DFT results

r2SCAN meta-GGA run on Hf3Cu4Ge2 in P-62m, r2SCAN-relaxed structure finished: ρ₀λ product along a (constant mean free path approximation) = 28.4 ×10⁻¹⁶ Ω m², ρ₀λ product along c (constant mean free path approximation) = 30.0 ×10⁻¹⁶ Ω m², resistivity-mean free path product ρλ in the constant-λ approximation (from the orientationally averaged conductivity) = 28.9 ×10⁻¹⁶ Ω m²
r²SCAN + SOC run on Li2AuGa in F-43m, r2SCAN structure finished: ρ₀λ product (constant mean free path approximation) = 9.15 ×10⁻¹⁶ Ω m²
LAK run on TiP in P6_3/mmc, r2SCAN-relaxed structure finished: ρ₀λ product along a (constant mean free path approximation) = 19.6 ×10⁻¹⁶ Ω m², ρ₀λ product along c (constant mean free path approximation) = 30.9 ×10⁻¹⁶ Ω m², resistivity-mean free path product ρλ in the constant-λ approximation (from the orientationally averaged conductivity) = 22.3 ×10⁻¹⁶ Ω m²
LAK run on Zr2Si in I4/mcm, r2SCAN-relaxed structure finished: ρ₀λ product along a (constant mean free path approximation) = 30.0 ×10⁻¹⁶ Ω m², ρ₀λ product along c (constant mean free path approximation) = 12.0 ×10⁻¹⁶ Ω m², resistivity-mean free path product ρλ in the constant-λ approximation (from the orientationally averaged conductivity) = 20.0 ×10⁻¹⁶ Ω m²
LAK run on Hf5ZnSb3 in P6_3/mcm, r2SCAN-relaxed structure finished: ρ₀λ product along a (constant mean free path approximation) = 27.5 ×10⁻¹⁶ Ω m², ρ₀λ product along c (constant mean free path approximation) = 24.5 ×10⁻¹⁶ Ω m², resistivity-mean free path product ρλ in the constant-λ approximation (from the orientationally averaged conductivity) = 26.4 ×10⁻¹⁶ Ω m²
r2SCAN meta-GGA run on YPdZn in Pnma, crystal structure from r2SCAN, cell edges b, a, c in order of increasing length finished: ρ₀λ product along a (constant mean free path approximation) = 15.9 ×10⁻¹⁶ Ω m², (ρ₀λ)_b, constant mean free path = 10.3 ×10⁻¹⁶ Ω m², ρ₀λ product along c (constant mean free path approximation) = 36.9 ×10⁻¹⁶ Ω m², resistivity-mean free path product ρλ in the constant-λ approximation (from the orientationally averaged conductivity) = 16.0 ×10⁻¹⁶ Ω m²
RPBE run on Ta3B2 in P4/mbm (remark: not checked against measurements) finished: ρ₀λ product along a (constant mean free path approximation) = 18.2 ×10⁻¹⁶ Ω m², ρ₀λ product along c (constant mean free path approximation) = 11.5 ×10⁻¹⁶ Ω m², direction-averaged ρ₀λ product (constant mean free path approximation) = 15.2 ×10⁻¹⁶ Ω m²
LAK run on D019 WIr3, r2SCAN-relaxed structure finished: ρ₀λ product along a (constant mean free path approximation) = 12.1 ×10⁻¹⁶ Ω m², ρ₀λ product along c (constant mean free path approximation) = 8.89 ×10⁻¹⁶ Ω m², resistivity-mean free path product ρλ in the constant-λ approximation (from the orientationally averaged conductivity) = 10.8 ×10⁻¹⁶ Ω m²
DFT (PBEsol) run on La2RhIn8 in P4/mmm, r2SCAN structure finished: ρ₀λ product along a (constant mean free path approximation) = 14.5 ×10⁻¹⁶ Ω m², ρ₀λ product along c (constant mean free path approximation) = 33.6 ×10⁻¹⁶ Ω m², resistivity-mean free path product ρλ in the constant-λ approximation (from the orientationally averaged conductivity) = 17.9 ×10⁻¹⁶ Ω m²
LAK run on YB6 in Pm-3m, r2SCAN-relaxed structure finished: ρ₀λ product (constant mean free path approximation) = 15.6 ×10⁻¹⁶ Ω m²
HSE06 hybrid DFT run on CaRh2P2 in I4/mmm, r2SCAN-relaxed structure finished: ρ₀λ product along a (constant mean free path approximation) = 28.2 ×10⁻¹⁶ Ω m², ρ₀λ product along c (constant mean free path approximation) = 17.6 ×10⁻¹⁶ Ω m², resistivity-mean free path product ρλ in the constant-λ approximation (from the orientationally averaged conductivity) = 23.5 ×10⁻¹⁶ Ω m²
HSE06 hybrid DFT run on Nb3AsTe3 in P6_3/m, r2SCAN-relaxed structure finished: ρ₀λ product along a (constant mean free path approximation) = 102 ×10⁻¹⁶ Ω m², ρ₀λ product along c (constant mean free path approximation) = 30.2 ×10⁻¹⁶ Ω m², resistivity-mean free path product ρλ in the constant-λ approximation (from the orientationally averaged conductivity) = 56.9 ×10⁻¹⁶ Ω m²
LAK run on Pt2Te3 in R-3m, r2SCAN-relaxed structure (remark: without dispersion, so weakly bound layers or chains may lie too far apart) finished: ρ₀λ product along a (constant mean free path approximation) = 23.9 ×10⁻¹⁶ Ω m², ρ₀λ product along c (constant mean free path approximation) = 93.8 ×10⁻¹⁶ Ω m², resistivity-mean free path product ρλ in the constant-λ approximation (from the orientationally averaged conductivity) = 31.9 ×10⁻¹⁶ Ω m²
r²SCAN + SOC run on Au2InGa2 in P6_3/mmc, r2SCAN-relaxed structure finished: ρ₀λ product along a (constant mean free path approximation) = 10.5 ×10⁻¹⁶ Ω m², ρ₀λ product along c (constant mean free path approximation) = 22.8 ×10⁻¹⁶ Ω m², resistivity-mean free path product ρλ in the constant-λ approximation (from the orientationally averaged conductivity) = 12.8 ×10⁻¹⁶ Ω m²
LAK run on B2 IrAl in Pm-3m (remark: not checked against measurements) finished: ρ₀λ product (constant mean free path approximation) = 26.5 ×10⁻¹⁶ Ω m²
HSE06 hybrid DFT run on Chevrel-phase AgMo6Se8, r2SCAN-relaxed structure finished: ρ₀λ product along a (constant mean free path approximation) = 42.9 ×10⁻¹⁶ Ω m², ρ₀λ product along c (constant mean free path approximation) = 39.4 ×10⁻¹⁶ Ω m², resistivity-mean free path product ρλ in the constant-λ approximation (from the orientationally averaged conductivity) = 41.7 ×10⁻¹⁶ Ω m²
TASK run on hcp Os (remark: not checked against measurements) finished: ρ₀λ product along a (constant mean free path approximation) = 6.44 ×10⁻¹⁶ Ω m², ρ₀λ product along c (constant mean free path approximation) = 4.33 ×10⁻¹⁶ Ω m², direction-averaged ρ₀λ product (constant mean free path approximation) = 5.54 ×10⁻¹⁶ Ω m²
HSE06 hybrid DFT run on Bi2Ta3S6 in P63/mcm, r2SCAN structure finished: ρ₀λ product along a (constant mean free path approximation) = 30.4 ×10⁻¹⁶ Ω m², ρ₀λ product along c (constant mean free path approximation) = 52.6 ×10⁻¹⁶ Ω m², resistivity-mean free path product ρλ in the constant-λ approximation (from the orientationally averaged conductivity) = 35.4 ×10⁻¹⁶ Ω m²
DFT (PBEsol) run on Sr2PbGe2 in Cmmm, structure optimized with r2SCAN, axes chosen so that b > c > a finished: ρ₀λ product along a (constant mean free path approximation) = 20.0 ×10⁻¹⁶ Ω m², (ρ₀λ)_b, constant mean free path = 26.3 ×10⁻¹⁶ Ω m², ρ₀λ product along c (constant mean free path approximation) = 20.0 ×10⁻¹⁶ Ω m², resistivity-mean free path product ρλ in the constant-λ approximation (from the orientationally averaged conductivity) = 21.7 ×10⁻¹⁶ Ω m²
r2SCAN meta-GGA run on YPtIn in P-62m, r2SCAN-relaxed structure finished: ρ₀λ product along a (constant mean free path approximation) = 21.2 ×10⁻¹⁶ Ω m², ρ₀λ product along c (constant mean free path approximation) = 9.58 ×10⁻¹⁶ Ω m², resistivity-mean free path product ρλ in the constant-λ approximation (from the orientationally averaged conductivity) = 15.1 ×10⁻¹⁶ Ω m²
r²SCAN + SOC run on pyrite-type CuTe2, r2SCAN-relaxed structure finished: ρ₀λ product (constant mean free path approximation) = 22.1 ×10⁻¹⁶ Ω m²
DFT (PBEsol) run on cubic Laves phase CaPt2, r2SCAN-relaxed structure finished: ρ₀λ product (constant mean free path approximation) = 10.9 ×10⁻¹⁶ Ω m²
DFT (PBEsol) run on ScRuSi in Pnma, crystal structure from r2SCAN, cell edges b, a, c in order of increasing length finished: ρ₀λ product along a (constant mean free path approximation) = 23.1 ×10⁻¹⁶ Ω m², (ρ₀λ)_b, constant mean free path = 9.97 ×10⁻¹⁶ Ω m², ρ₀λ product along c (constant mean free path approximation) = 13.2 ×10⁻¹⁶ Ω m², resistivity-mean free path product ρλ in the constant-λ approximation (from the orientationally averaged conductivity) = 13.7 ×10⁻¹⁶ Ω m²
HSE06 hybrid DFT run on CrB-type YSi, DFT-r2SCAN optimised structure, c_0 < a_0 < b_0 finished: ρ₀λ product along a (constant mean free path approximation) = 56.6 ×10⁻¹⁶ Ω m², (ρ₀λ)_b, constant mean free path = 33.9 ×10⁻¹⁶ Ω m², ρ₀λ product along c (constant mean free path approximation) = 8.19 ×10⁻¹⁶ Ω m², resistivity-mean free path product ρλ in the constant-λ approximation (from the orientationally averaged conductivity) = 17.7 ×10⁻¹⁶ Ω m²
DFT (PBEsol) run on AgMo6S8 Chevrel phase, r2SCAN-relaxed structure finished: ρ₀λ product along a (constant mean free path approximation) = 38.0 ×10⁻¹⁶ Ω m², ρ₀λ product along c (constant mean free path approximation) = 28.2 ×10⁻¹⁶ Ω m², resistivity-mean free path product ρλ in the constant-λ approximation (from the orientationally averaged conductivity) = 34.0 ×10⁻¹⁶ Ω m²
LAK run on β-Mo2N (remark: not checked against measurements; the lattice has imaginary phonons at 295 K in one or more functionals) finished: ρ₀λ product along a (constant mean free path approximation) = 8.05 ×10⁻¹⁶ Ω m², ρ₀λ product along c (constant mean free path approximation) = 8.90 ×10⁻¹⁶ Ω m², direction-averaged ρ₀λ product (constant mean free path approximation) = 8.31 ×10⁻¹⁶ Ω m²
r²SCAN + SOC run on ZrCuSn in Pnma, crystal structure from r2SCAN, cell edges b, a, c in order of increasing length finished: ρ₀λ product along a (constant mean free path approximation) = 14.7 ×10⁻¹⁶ Ω m², (ρ₀λ)_b, constant mean free path = 27.7 ×10⁻¹⁶ Ω m², ρ₀λ product along c (constant mean free path approximation) = 29.4 ×10⁻¹⁶ Ω m², resistivity-mean free path product ρλ in the constant-λ approximation (from the orientationally averaged conductivity) = 21.7 ×10⁻¹⁶ Ω m²
HSE06 hybrid DFT run on Li2RhGa in F-43m (remark: not checked against measurements) finished: ρ₀λ product (constant mean free path approximation) = 9.47 ×10⁻¹⁶ Ω m²
r²SCAN + SOC run on LaMgAg in P-62m, r2SCAN-relaxed structure finished: ρ₀λ product along a (constant mean free path approximation) = 22.8 ×10⁻¹⁶ Ω m², ρ₀λ product along c (constant mean free path approximation) = 11.2 ×10⁻¹⁶ Ω m², resistivity-mean free path product ρλ in the constant-λ approximation (from the orientationally averaged conductivity) = 17.0 ×10⁻¹⁶ Ω m²
DFT (PBEsol) run on 1T-Ta2CS2 in P-3m1, r2SCAN structure (remark: without dispersion, so weakly bound layers or chains may lie too far apart) finished: ρ₀λ product along a (constant mean free path approximation) = 14.1 ×10⁻¹⁶ Ω m², ρ₀λ product along c (constant mean free path approximation) = 386 ×10⁻¹⁶ Ω m², resistivity-mean free path product ρλ in the constant-λ approximation (from the orientationally averaged conductivity) = 20.8 ×10⁻¹⁶ Ω m²
DFT (PBEsol) run on Lu2Au in Pnma, crystal structure from r2SCAN, cell edges b, a, c in order of increasing length finished: ρ₀λ product along a (constant mean free path approximation) = 34.7 ×10⁻¹⁶ Ω m², (ρ₀λ)_b, constant mean free path = 23.3 ×10⁻¹⁶ Ω m², ρ₀λ product along c (constant mean free path approximation) = 33.0 ×10⁻¹⁶ Ω m², resistivity-mean free path product ρλ in the constant-λ approximation (from the orientationally averaged conductivity) = 29.4 ×10⁻¹⁶ Ω m²
HSE06 hybrid DFT run on C14 Laves phase LuOs2 (remark: not checked against measurements) finished: ρ₀λ product along a (constant mean free path approximation) = 16.8 ×10⁻¹⁶ Ω m², ρ₀λ product along c (constant mean free path approximation) = 6.89 ×10⁻¹⁶ Ω m², direction-averaged ρ₀λ product (constant mean free path approximation) = 11.4 ×10⁻¹⁶ Ω m²